First-principles data

[r2SCAN] KLaTi₂O₆ (#123), neutral K vacancy, 40-atom supercell, referenced to the pure elements (remark: doubtful: it includes the strain energy of another functional's geometry): energy of formation = 4.5 eV
[PW91] CuInSn2P4 (I-4), neutral In vacancy, 32-atom cell, from the pure elements (remark: doubtful: it includes the strain energy of another functional's geometry): energy of formation = 2.6 eV
[PBE] LiMgPt₄ (#174), neutral Pt on the Mg site, 36-atom supercell, referenced to the pure elements (remark: doubtful: it includes the strain energy of another functional's geometry): energy of formation = 1.6 eV
[optB88-vdW] Nb₂SSe₃ (#187), neutral Se vacancy (site 2 of 3), 36-atom supercell, referenced to the pure elements (remark: doubtful: it includes the strain energy of another functional's geometry): energy of formation = 2.4 eV
[MACE-MPA-0 (machine-learned potential)] SiGe (#8), neutral Si on the Ge site (site 3 of 5), Si-rich limit, 30-atom supercell: energy of formation = 0.0 eV
[PBE] ZrTa2C3 (Immm), neutral Zr vacancy, 30-atom cell, from the pure elements: energy of formation = 5.3 eV
[PBE] HfNbCN (#123), neutral Hf vacancy, +1.5% biaxial strain in the (001) plane of the ordered structure, 32-atom supercell, referenced to the pure elements (remark: doubtful: it includes the strain energy of another functional's geometry): energy of formation = 3.5 eV
[PBE] Co₃NiSi₈ (#65), neutral Co vacancy (site 2 of 2), 24-atom supercell, referenced to the pure elements: energy of formation = 2.7 eV
[PBEsol] HgZnSSe (R3m), neutral S vacancy, 28-atom cell, from the pure elements: energy of formation = 1.4 eV
[r2SCAN+D3(BJ)] Sr₂H₃I (#164), neutral interstitial Cu, 24-atom supercell, referenced to the pure elements (remark: doubtful: it includes the strain energy of another functional's geometry): energy of formation = 2.8 eV
[PBEsol] hafnium germanate (#88), neutral Ge on the Hf site, 24-atom supercell, referenced to the pure elements (remark: doubtful: it includes the strain energy of another functional's geometry): energy of formation = 8.2 eV
[MACE-MPA-0 (machine-learned potential)] SnGe₉ (#8), neutral interstitial O, Sn-rich limit, 30-atom supercell: energy of formation = -1.6 eV
[SevenNet-l3i5 (machine-learned potential)] MgPbSeTe (#160), neutral interstitial Cu, 28-atom supercell, referenced to the pure elements: energy of formation = 0.4 eV
[MACE-MPA-0 (machine-learned potential)] W3Ag (P2/m), neutral Ag vacancy, 24-atom cell, Ag-rich: energy of formation = 0.6 eV
[PBEsol] Si₆C₅Ge (#146), neutral Si vacancy (site 1 of 4), 24-atom supercell, referenced to the pure elements: energy of formation = 5.3 eV
[PBEsol] WC-type niobium nitride, neutral interstitial H, N-rich limit, 36-atom supercell: energy of formation = 0.7 eV
[PBEsol] CdZn5O6 (R3), neutral Zn vacancy (site 1 of 3), 24-atom cell, from the pure elements: energy of formation = 5.5 eV
[PBEsol] rock salt hafnium nitride (#225), neutral Hf vacancy, N-rich limit, 32-atom supercell: energy of formation = -1.2 eV
[LDA] 4H-silicon carbide, neutral interstitial O, C-rich chemical potentials, 32 atoms per supercell, biaxial ε∥ = -0.75% in (0001) (remark: doubtful: it includes the strain energy of another functional's geometry): energy of formation = 0.3 eV
[PBE] Ga3Al5As8 (P3m1), neutral Ga-on-Al antisite (site 5 of 5), 48-atom cell, from the pure elements: energy of formation = 0.3 eV
[MACE-MPA-0 (machine-learned potential)] Ga₃AlN₄ (#6), neutral Al on the Ga site (site 1 of 3), 32-atom supercell, referenced to the pure elements: energy of formation = -1.8 eV
[MACE-MPA-0 (machine-learned potential)] NbMo3S7Se (P3m1), neutral Nb-on-Mo antisite (site 2 of 3), 36-atom cell, from the pure elements (remark: doubtful: it includes the strain energy of another functional's geometry): energy of formation = -0.3 eV
[MACE-MPA-0 (machine-learned potential)] PbSi₃C₃Sn, neutral Sn on the Pb site in a sheet, 32-atom supercell, referenced to the pure elements: energy of formation = -0.3 eV
[PBEsol] Al4SbPAs2 (Pm), neutral Li interstitial, 32-atom cell, from the pure elements: energy of formation = 0.1 eV